Calculated properties

[DFT-PBE] nickel: cell parameter a = 3.520 Å, density = 8.941 g/cc, average nearest-neighbor distance ⟨d_NN⟩ = 2.489 Å, shortest interatomic distance = 2.489 Å [expt.: a = 3.52 Å (fcc, 298 K), density = 8.9 g/cm³ (cubic, 293 K)]
[DFT (r2SCAN)] K2Ag2TiTe4 [P4_2/mcm]: density = 4.719 g/cc, average nearest-neighbor distance ⟨d_NN⟩ = 2.916 Å, cell parameter a = 6.389 Å, c lattice constant = 14.69 Å, mean nearest-neighbour (NN) distance of potassium for a coordination number of 18 = 4.131 Å
[DFT (r2SCAN)] dinickel boride [I4/mcm], C replacing B (CB), 1 out of 8: density of states within about 0.4 eV of the Fermi energy = 0.615 states/eV per atom
[DFT-PBEsol] TiMoC (11-20) [P3m1], slab thickness = 7.5 Å: surface energy γ = 3.28 J/m²
[DFT-PBEsol] MoFe2B4 (001) [Immm], slab thickness = 6.3 Å: magnetization M = 0.47 μ_B/atom
[PBE0] cinnabar CdTe [P3121], Mn substituting for Cd, 16.7% Mn: M_tot per cell = 5 μ_B, maximum local spin moment = 4.505 μ_B
[vdW-DF] Ni2In3, (0001)-cut slab, around 10 angstroms thick, outermost indium swapped out for gold: density of states within about 0.2 eV of the Fermi energy = 0.530 states/eV per atom
[DFT-PBEsol] NbMo3CN3 [P3m1]: density of states within about 0.4 eV of the Fermi energy = 0.371 states/eV per atom
[PW91] Co2ZrSi2 [I4/mmm], (100) surface, 3.7 Å film (remark: doubtful: it includes the strain energy of another functional's geometry): surface energy γ = 2.33 J/m²
[DFT-PBE] HfNF [Pmn21]: cell parameter a = 3.327 Å, b lattice parameter = 4.978 Å, c lattice constant = 5.072 Å, density = 8.362 g/cc, average nearest-neighbor distance ⟨d_NN⟩ = 2.122 Å, shortest interatomic distance = 2.031 Å
[DFT-PBE] ScAlCl6 [R-3]: cell parameter a = 6.231 Å, c lattice constant = 16.65 Å
[PBE+D3(BJ)] CdI2-type tin diselenide, nanosheet, 2-layer-thick film: CBM effective mass = 0.31 mₑ
[PBE+rVV10L+U] ordered Mo0.5W0.5O3 [P-1]: CBM effective mass = 0.75 mₑ
[DFT-PBE] strontium hydride [Fm-3m]: cell parameter a = 5.865 Å, density = 2.951 g/cc, average nearest-neighbor distance ⟨d_NN⟩ = 2.540 Å, shortest interatomic distance = 2.540 Å [expt.: SrH2 (distorted PbCl2 type, Pnma): density = 3.27 g/cm³]
[DFT-PBEsol] TiGeO4 (010) [Cmmm], slab thickness = 9.6 Å: E_vac − E_VBM = 7.47 eV
[DFT-PBE] ordered Li2Se0.5S0.5 [P4/mmm]: volume per atom = 16.7 Å³ per atom
[DFT (LDA)] bct carbon (101) [I4/mmm], H-terminated 4.3 Å slab: surface formation energy with respect to the bulk and H2 molecules = -0.730 J/m²
[DFT (LDA)] Pd2Ni5 (100) [C2/m], slab thickness = 12.0 Å: work function Φ = 4.75 eV
[DFT-PBE] TaPbS2 [P6_3/mmc] (remark: doubtful): density of states within about 0.4 eV of the Fermi energy = 0.307 states/eV per atom
[hybrid DFT (HSE06)] ordered ZnS0.5Se0.5 (11-20) [P3m1], slab thickness = 5.9 Å: CBM depth below vacuum = 3.19 eV
[r2SCAN+rVV10] ordered Ge0.5Si0.5O2 [C2], Cl replacing O (ClO) (site 5 of 5), 1 out of 24 (remark: doubtful: it includes the strain energy of another functional's geometry): substitution energy E_sub = 5.65 eV
[DFT-PBEsol] CrWCN [Pmm2]: bulk elastic modulus = 384 GPa
[PBE+D3(BJ)] cubic CsO4Cl, neutral O monovacancy (VO), pure-element reservoirs, 24-atom supercell (remark: doubtful: it includes the strain energy of another functional's geometry): E_form = 0.34 eV
[DFT (LDA)] ordered Si0.5Ge0.5 [P3m1], neutral interstitial H (H_i), in the germanium-rich limit, using a cell of 32 atoms (remark: doubtful: it includes the strain energy of another functional's geometry): E_form = 1.22 eV
[hybrid DFT (HSE06)] lithium bismuthide (10-10) [P6_3/mmc], slab thickness = 8.3 Å: E_vac − E_VBM = 3.81 eV [expt.: Li3Bi (Fm-3m): ionisation energy = 3.6 eV (photoemissive threshold)]
[rev-vdW-DF2] Ge2Si (100) [Pmn2_1], H-terminated 5.9 Å slab: E_vac − E_VBM = 4.78 eV
[DFT (LDA)] Hf2VS4Se2 [Cm], nanosheet, 2-layer-thick film: magnetization M = 0.12 μ_B/atom
[DFT-PBEsol] potassium sulfide [Fm-3m]: calculated smallest direct gap = 2.816 eV
[DFT-PBEsol] C54 titanium disilicide, neutral Ti monovacancy (VTi), 36-site supercell: density of states within about 0.4 eV of the Fermi energy = 0.415 states/eV per atom
[DFT (LDA)] Ge3Si3N8 [P-6], neutral Ge interstitial, 28-atom cell, from the pure elements (remark: doubtful: it includes the strain energy of another functional's geometry): E_form = 4.75 eV
[DFT-PBEsol] CrFe2Al [Fm-3m], neutral Cr vacancy, 32-atom cell: average outward relaxation of the first-neighbor shell around the defect = 0.065 Å, maximum host-atom displacement Δr_max = 0.065 Å
[DFT-PBE] quaternary Heusler MnCoNiSn [F-43m]: cell parameter a = 6.040 Å